Calculated properties

| Compound | Space group | Case | Method | Remark | Result |
|---|---|---|---|---|---|
| monoclinic TiZrHf₂O₈ | Pm | ε_biax = +3% in the (010) plane | DFT (PBEsol) | - | longest Ti–neighbour distance in the first coordination sphere 2.312 Å; strain perpendicular to the (010) plane -1.935 % |
| B27 titanium monosilicide | - | +2% [001] uniaxial strain | DFT (PBE) | - | longest Ti–neighbour distance in the first coordination sphere 2.786 Å; average lateral strain -0.417 % |
| orthorhombic Ti₃SrBa₂O₉ | Cmmm | -1.5% [001] uniaxial strain | DFT (PBE) | - | longest Ti–neighbour distance in the first coordination sphere 2.027 Å; average lateral strain 0.399 % |
| orthorhombic Ti₃Hf | Imm2 | +1.2% [100] uniaxial strain | DFT (PBEsol) | - | longest Ti–neighbour distance in the first coordination sphere 3.027 Å; average lateral strain -0.436 % |
| orthorhombic Ti₂SeS | Imm2 | ε_biax = +0.75% in the (100) plane | DFT (PBE) | - | longest Ti–neighbour distance in the first coordination sphere 2.580 Å; strain perpendicular to the (100) plane -0.554 % |
| HfTiSi2O8 | Pm | -1% biaxial strain in the (001) plane | DFT (PBE) | - | longest Ti–neighbour distance in the first coordination sphere 2.043 Å; strain perpendicular to the (001) plane 1.005 % |
| orthorhombic TiO₂ (titanium dioxide) | Pnma | ε_biax = -4.5% in the (001) plane | DFT (PBEsol) | - | longest Ti–neighbour distance in the first coordination sphere 2.031 Å |
| ZrTiO4 | Cmmm | +2% biaxial strain in the (001) plane | DFT (PBE) | - | longest Ti–neighbour distance in the first coordination sphere 2.022 Å; strain perpendicular to the (001) plane -1.206 % |
| C49 TiSi2 | Cmcm | -1% uniaxial strain along [010] | DFT (PBE) | - | longest Ti–neighbour distance in the first coordination sphere 2.811 Å; average lateral strain 0.164 % |
| orthorhombic TiCoCuO₄ | Imma | ε_biax = -1.5% in the (001) plane | DFT (PBEsol) | - | longest Ti–neighbour distance in the first coordination sphere 1.972 Å; strain perpendicular to the (001) plane 1.956 % |
| Pb2SnTiO6 | Pmm2 | +1.6% biaxial strain in the (001) plane | DFT (PBE) | - | longest Ti–neighbour distance in the first coordination sphere 1.734 Å; strain perpendicular to the (001) plane -4.294 % |
| orthorhombic Ti₂HfO₆ | C222 | 1 GPa | DFT (PBE) | - | longest Ti–neighbour distance in the first coordination sphere 1.817 Å; volumetric strain -1.314 % |
| Nb2TiVS8 | Cm | +1% biaxial strain in the (001) plane | DFT (PBEsol) | - | longest Ti–neighbour distance in the first coordination sphere 2.531 Å; strain perpendicular to the (001) plane -0.611 % |
| orthorhombic TiZrHfN₃ | Imm2 | ε_biax = -1.6% in the (001) plane | DFT (PBE) | - | longest Ti–neighbour distance in the first coordination sphere 2.216 Å; strain perpendicular to the (001) plane 1.199 % |
| orthorhombic V₂Ti₂ZrN₅ | Immm | ε_biax = -0.5% in the (001) plane | DFT (PBE) | - | longest Ti–neighbour distance in the first coordination sphere 2.218 Å; strain perpendicular to the (001) plane 0.345 % |
| orthorhombic VMoTiN₃ | Imm2 | 3 GPa | r2SCAN meta-GGA | - | longest Ti–neighbour distance in the first coordination sphere 2.104 Å; volumetric strain -0.941 % |
| Sr3Zr2TiO9 | Cmmm | - | DFT (PBEsol) | - | longest Ti–neighbour distance in the first coordination sphere 2.023 Å |
| monoclinic SnTi₂Pb₃O₉ | Pm | ε_biax = -1% in the (001) plane | DFT (PBEsol) | - | longest Ti–neighbour distance in the first coordination sphere 2.231 Å; strain perpendicular to the (001) plane 0.783 % |
| monoclinic Pt₃TiSi₃Ge | Pm | -2% [010] uniaxial strain | DFT (PBEsol) | - | longest Ti–neighbour distance in the first coordination sphere 2.976 Å; average lateral strain 0.725 % |
| orthorhombic Ti₃ZrSi₄ | Pmmm | +2% [100] uniaxial strain | DFT (PBEsol) | - | longest Ti–neighbour distance in the first coordination sphere 2.888 Å; average lateral strain -0.793 % |
| orthorhombic Al₅Ti₃ | Pmmm | ε_biax = -1.5% in the (001) plane | r2SCAN meta-GGA | - | longest Ti–neighbour distance in the first coordination sphere 2.933 Å; strain perpendicular to the (001) plane 1.012 % |
| Ti2NbMo3 | Cmmm | - | DFT (PBEsol) | - | longest Ti–neighbour distance in the first coordination sphere 3.168 Å |
| orthorhombic Al₂Ti | Cmmm | ε_biax = +0.75% in the (001) plane | DFT (PBEsol) | - | longest Ti–neighbour distance in the first coordination sphere 3.014 Å; strain perpendicular to the (001) plane -0.522 % |
| HfTiO4 | C2/m | - | DFT (PBE) | doubtful | longest Ti–neighbour distance in the first coordination sphere 2.190 Å |
| orthorhombic Ti₂ZrHfSi₄ | Pmmm | 5 GPa | r2SCAN meta-GGA | - | longest Ti–neighbour distance in the first coordination sphere 2.877 Å; volumetric strain -4.195 % |
| Pb3ZrTi2O9 | Pmm2 | +1% biaxial strain in the (001) plane | r2SCAN meta-GGA | - | longest Ti–neighbour distance in the first coordination sphere 2.040 Å; strain perpendicular to the (001) plane -1.910 % |
| orthorhombic TiHf₃O₈ | C222 | - | DFT (PBE) | - | longest Ti–neighbour distance in the first coordination sphere 2.045 Å |
| TiSi3O8 | Cmmm | -1.6% biaxial strain in the (100) plane | DFT (PBEsol) | - | longest Ti–neighbour distance in the first coordination sphere 1.912 Å; strain perpendicular to the (100) plane 0.731 % |
| monoclinic ReTiNb₂ | P2/m | ε_biax = -1.2% in the (001) plane | DFT (PBEsol) | - | longest Ti–neighbour distance in the first coordination sphere 3.216 Å; strain perpendicular to the (001) plane 1.361 % |
| orthorhombic MoTi | Cmmm | - | DFT (PBE) | - | longest Ti–neighbour distance in the first coordination sphere 3.178 Å |
| orthorhombic TaTiSiGe | Pmmm | ε_biax = -2% in the (001) plane | DFT (PBE) | - | longest Ti–neighbour distance in the first coordination sphere 2.594 Å; strain perpendicular to the (001) plane 2.068 % |
| orthorhombic TiHfSi₄ | Amm2 | +2% [001] uniaxial strain | DFT (PBEsol) | - | longest Ti–neighbour distance in the first coordination sphere 2.792 Å; average lateral strain -0.403 % |